Simulation summary

We ran PET-MAD-S 1.6 (machine-learned potential) on TlNaO$_{2}$ [#166] and found that its average volume per atom is 13.4 Å3/atom. When SnTiBa$_{2}$O$_{6}$ [#38] (+1.6% uniaxial deformation along [100]) is calculated with GGA-PBEsol, the average volume per atom is 13.5 Å3/atom.